1. Cu [Fm-3m], Ru on Cu's site next to a vacancy of Cu, in the lowest form on its migration path: DFT (PBEsol) (remark: a rival form or path lies close; this method missed its lab check) relaxation volume ΔV_rel -1.1 Å³
2. Ge [P63/mmc], Ti on Ge's site at the I3 (T2) stacking fault on (0001), charge 0: r²SCAN (VASP) relaxation volume far from the fault 7.3 Å³
3. cubic Sc2O3, vacancy–vacancy complex (v_{Sc}–v_{O}), most favourable atomic arrangement for each defect charge: hybrid DFT (HSE06) (remark: not checked against measurements) trace of the relaxation volume tensor for q = -2, EF at the VBM 7.0 Å³, relaxation volume in charge state -2 with the Fermi level at the conduction band minimum 4.4 Å³
4. Co [No. 225], fluorine diffusing interstitially, FM, at the highest saddle point for 3D diffusion, F coordinated by 7 Co: RPBE (remark: rough, from a coarse k-mesh) relaxation volume ΔV_rel 15.4 Å³
5. c-Si, fluorine–vacancy complex (F_{i}–v_{Si}), most favourable atomic arrangement for each defect charge: DFT (r2SCAN) relaxation volume in charge state 0 -3.7 Å³, biaxial strain coefficient of the defect formation energy ((001) plane, tensile positive), lowest value over all orientations, charge state 0 -26 meV/%, (dE_f/dε_∥)_max over orientations, (001) biaxial strain, tension positive, q = 0 138 meV/%, rate of change of the formation energy with uniaxial-stress tensile strain along [110], q = 0, lowest value over orientations -36 meV/%, strain sensitivity of the defect formation energy under [110] uniaxial tensile stress, signed maximum over orientations (q = 0) 161 meV/%
6. zinc blende BAs, arsenic-on-boron antisite defect (As_{B}), most favourable atomic arrangement for each defect charge: DFT (r2SCAN) (remark: not checked against measurements) trace of the relaxation volume tensor for q = +2, EF at the VBM 17.6 Å³, relaxation volume in charge state +2 with the Fermi level at the conduction band minimum 15.4 Å³, change in formation energy per unit tensile biaxial strain in the (001) plane for charge state +2 with the Fermi level at the valence band maximum -238 meV/%, strain derivative of the defect formation energy under uniaxial tension along [110], charge state +2, Fermi level at the VBM -117 meV/%
7. monoclinic HfO2, copper at an interstitial site (Cu_{i}), most favourable atomic arrangement for each defect charge: DD-r²SCAN (remark: not checked against measurements) trace of the relaxation volume tensor for q = +2, EF at the VBM 6.3 Å³, relaxation volume in charge state +2 with the Fermi level at the conduction band minimum 8.8 Å³
8. wurtzite GaN [P63mc], interstitial N next to interstitial N, in its lowest form at each charge: DD-r²SCAN (remark: not checked against measurements) relaxation volume in charge state 0 19.0 Å³, formation energy sensitivity to equibiaxial tensile strain in the (001) plane for the defect with charge 0, ∂E_form/∂ε -338 meV/%, rate of change of the formation energy with uniaxial-stress tensile strain along [100], q = 0, lowest value over orientations -180 meV/%, strain sensitivity of the defect formation energy under [100] uniaxial tensile stress, signed maximum over orientations (q = 0) -16 meV/%
9. bixbyite In2O3 [Ia-3], Cu on In's site, in its lowest form at each charge: hybrid DFT (HSE06) (remark: not checked against measurements) relaxation volume in charge state 0 -8.5 Å³
10. hcp Ru, substitutional cobalt atom (Co_{Ru}): DFT (r2SCAN) (remark: the same calculation in PBEsol missed its lab check) relaxation volume ΔV_rel -2.3 Å³, formation energy sensitivity to equibiaxial tensile strain in the (001) plane, ∂E_form/∂ε 70 meV/%, slope of defect formation energy vs. axial tensile strain, uniaxial stress in the [100] direction 26 meV/%
11. monoclinic ZrO2, carbon dopant on an oxygen site (C_{O}), most favourable atomic arrangement for each defect charge: DD-r²SCAN (remark: not checked against measurements) trace of the relaxation volume tensor for q = -2, EF at the VBM 10.4 Å³, relaxation volume in charge state -2 with the Fermi level at the conduction band minimum 9.8 Å³, change in formation energy per unit tensile biaxial strain in the (001) plane for charge state -2 with the Fermi level at the valence band maximum -165 meV/%, strain derivative of the defect formation energy under uniaxial tension along [100], charge state -2, Fermi level at the VBM -143 meV/%
12. Al3Sc [No. 221], hydrogen at an interstitial site (H_{i}), another low-energy site, H with 3 Al and 1 Sc neighbors, 1.72 Å from the nearest ideal Al lattice position: DFT (r2SCAN) (remark: rough, from a coarse k-mesh) relaxation volume ΔV_rel 3.8 Å³
13. Al3Li [No. 221], interstitial lithium (Li_{i}), most favourable hollow-site position identified, excluding dumbbell configurations: DFT (r2SCAN) relaxation volume in a 108-site supercell 26.4 Å³, Bader charge on the interstitial Li atom 0.74 e
14. ordered Hf0.5Zr0.5O2 [No. 7], manganese dopant on a hafnium site (Mn_{Hf}), ordered alloy, lowest-energy configuration for each charge state: DD-r²SCAN (remark: not checked against measurements) relaxation volume in charge state 0 -3.3 Å³
15. α-Al2O3 [R-3c], interstitial Ru, in the lowest form on its migration path: hybrid DFT (HSE06) (remark: a rival form or path lies close; not checked against measurements) trace of the relaxation volume tensor for q = +1, EF at the VBM 16.1 Å³, relaxation volume in charge state +1 with the Fermi level at the conduction band minimum 24.3 Å³
16. 4H-SiC [No. 186], fluorine–arsenic complex (F_{C}–As_{Si}), most favourable atomic arrangement for each defect charge: DFT (r2SCAN) (remark: not checked against measurements) trace of the relaxation volume tensor for q = +2, EF at the VBM 7.7 Å³, relaxation volume in charge state +2 with the Fermi level at the conduction band minimum 8.5 Å³, change in formation energy per unit tensile biaxial strain in the (001) plane for charge state +2 with the Fermi level at the valence band maximum -313 meV/%, minimum ∂E_form/∂ε over orientations, uniaxial tension along [100] with lateral relaxation, charge state +2, Fermi level at Ev -166 meV/%, maximum strain derivative of the defect formation energy over orientations, uniaxial tension along [100], charge state +2, Fermi level at the VBM -43 meV/%